First-principles data

[PBEsol on HSE06 geometries] MgO (magnesium oxide) in Fm-3m, no. 225, Ga_Mg–Hᵢ center, charge +1, spin 1/2, about C4v symmetry, nucleus: Mg with 6 O at 1.93 to 2.12 Å, 2.97 Å from the atom with the most spin (remark: this charge is never the stable one): magnesium-25 quadrupole coupling constant eQV_zz/h = -6.10 MHz, spin density integrated over the atom's Voronoi cell = 0.012 electrons